[HSE06 hybrid DFT] H at an interstitial site in amorphous Sn-Zn oxide (Sn:Zn = 1:1 at. ratio), site-averaged (remark: a learned potential made the glass; probably too shallow; leaves out levels buried in the valence band, so may be too shallow): occupied KS level of H measured from the conduction-band minimum, q = -1 = -1.83 eV
[HSE06 hybrid DFT] interstitial hydrogen in amorphous aluminum tin zinc oxide (Al:Sn:Zn = 1:2:4), site-averaged (remark: a learned potential made the glass; probably too shallow; leaves out levels buried in the valence band, so may be too shallow): occupied KS level of H measured from the conduction-band minimum, q = -1 = -2.26 eV